{"compound": "Cs3LiIrO4", "space_group": "C2/c", "method": "HSE06", "theoretical least direct gap [eV]": 2.55}
{"compound": "RbKTcCl6", "space_group": "No. 163", "method": "HSE06", "theoretical least direct gap [eV]": 3.42}
{"compound": "CaCu2F9", "space_group": "No. 150", "method": "HSE06", "theoretical least direct gap [eV]": 0.82}
{"compound": "CaV2TeO8", "space_group": "No. 12", "method": "HSE06", "theoretical least direct gap [eV]": 2.94, "theoretical band gap with spin-orbit coupling [eV]": 2.60, "theoretical least direct gap with spin-orbit coupling [eV]": 2.88}
{"compound": "LaCeAg2O2Te2", "space_group": "No. 99", "method": "HSE06", "theoretical least direct gap [eV]": 2.37}
{"compound": "CsLa(SeO3)2", "space_group": "No. 15", "method": "r2SCAN", "theoretical least direct gap [eV]": 4.60}
{"compound": "Ag2NiPdF6", "space_group": "No. 2", "method": "HSE06", "theoretical least direct gap [eV]": 2.99}
{"compound": "Zn2(SO3)(SO4)", "space_group": "No. 2", "method": "HSE06", "theoretical least direct gap [eV]": 5.38, "theoretical band gap with spin-orbit coupling [eV]": 5.27}
{"compound": "Ca2MnZrO6", "space_group": "No. 14", "method": "HSE06", "theoretical least direct gap [eV]": 3.67}
{"compound": "Cs2RuCl4F2", "space_group": "No. 139", "method": "HSE06", "theoretical least direct gap [eV]": 2.35}
{"compound": "Ba5CrN5", "space_group": "No. 12", "method": "HSE06", "theoretical least direct gap [eV]": 0.61, "theoretical band gap with spin-orbit coupling [eV]": 0.46}
{"compound": "KYMnSe3", "space_group": "Cmcm", "method": "HSE06", "theoretical least direct gap [eV]": 2.99}
{"compound": "C12H28BrN", "space_group": "No. 82", "method": "HSE06", "theoretical least direct gap [eV]": 5.53, "theoretical band gap with spin-orbit coupling [eV]": 5.41, "theoretical least direct gap with spin-orbit coupling [eV]": 5.42}
{"compound": "PuO2(SeO3)", "space_group": "No. 11", "method": "r2SCAN+rVV10", "theoretical least direct gap [eV]": 1.44, "theoretical band gap with spin-orbit coupling [eV]": 1.35}
{"compound": "BaAg2SiTe2S2", "space_group": "No. 5", "method": "HSE06", "theoretical least direct gap [eV]": 1.31, "theoretical band gap with spin-orbit coupling [eV]": 1.31, "theoretical least direct gap with spin-orbit coupling [eV]": 1.31}
{"compound": "NaBaBiZrO6", "space_group": "No. 216", "method": "HSE06", "theoretical least direct gap [eV]": 3.05, "theoretical band gap with spin-orbit coupling [eV]": 3.07, "theoretical least direct gap with spin-orbit coupling [eV]": 3.10}
{"compound": "K3AgMnCl6", "space_group": "No. 167", "method": "HSE06", "theoretical least direct gap [eV]": 5.07}
{"compound": "KLaS4", "space_group": "P4/nbm", "method": "HSE06", "theoretical least direct gap [eV]": 2.75, "theoretical band gap with spin-orbit coupling [eV]": 2.28}
{"compound": "SrCu2CdF8", "space_group": "No. 82", "method": "HSE06", "theoretical least direct gap [eV]": 5.05}
{"compound": "LiSrP", "space_group": "No. 194", "method": "HSE06", "theoretical least direct gap [eV]": 2.17, "theoretical band gap with spin-orbit coupling [eV]": 2.07}
{"compound": "Nb2CoIrSn2", "space_group": "No. 6", "method": "r2SCAN", "theoretical least direct gap [eV]": 0.96, "theoretical band gap with spin-orbit coupling [eV]": 0.89}
{"compound": "CaGdAgF6", "space_group": "No. 174", "method": "HSE06", "theoretical least direct gap [eV]": 5.56}
{"compound": "BaIn2Sb4", "space_group": "No. 62", "method": "HSE06", "theoretical least direct gap [eV]": 0.66, "theoretical band gap with spin-orbit coupling [eV]": 0.49, "theoretical least direct gap with spin-orbit coupling [eV]": 0.55, "experiment": "band gap 0.1 eV (approximate)"}
{"compound": "NbS2Cl2", "space_group": "C2/m", "method": "HSE06", "theoretical least direct gap [eV]": 2.40, "theoretical band gap with spin-orbit coupling [eV]": 2.40, "experiment": "band gap 1.89 eV (single crystal, 298 K, indirect, optical absorption)"}
{"compound": "RbC3O3", "space_group": "No. 12", "method": "HSE06", "theoretical least direct gap [eV]": 1.55, "theoretical band gap with spin-orbit coupling [eV]": 1.55}
{"compound": "Cr2Te2Se", "space_group": "No. 166", "method": "HSE06", "theoretical least direct gap [eV]": 1.54, "theoretical band gap with spin-orbit coupling [eV]": 0.50}
{"compound": "CaLa2Ta2N6", "space_group": "No. 139", "method": "HSE06", "theoretical least direct gap [eV]": 1.00, "theoretical band gap with spin-orbit coupling [eV]": 0.78, "theoretical least direct gap with spin-orbit coupling [eV]": 0.98}
{"compound": "Rb2CuVBr6", "space_group": "No. 164", "method": "HSE06", "theoretical least direct gap [eV]": 1.51}
{"compound": "PrGdCu2O2Se2", "space_group": "No. 99", "method": "HSE06", "remark": "4f levels left out", "theoretical least direct gap [eV]": 2.46}
{"compound": "CePm2PN5", "space_group": "No. 140", "method": "HSE06", "remark": "4f levels left out", "theoretical least direct gap [eV]": 1.16}
{"compound": "RbNiThS3", "space_group": "Cmcm", "method": "HSE06", "theoretical least direct gap [eV]": 2.30, "theoretical band gap with spin-orbit coupling [eV]": 2.26}
{"compound": "Cs2Ce2US6", "space_group": "No. 12", "method": "HSE06", "theoretical least direct gap [eV]": 2.67}